Computed values

At the r2SCAN+rVV10 level, AgTi<sub>2</sub>Te<sub>4</sub> in P-1 shows a log moment slope with log volume of 0.33 and a hydrostatic bulk modulus of 45.6 GPa.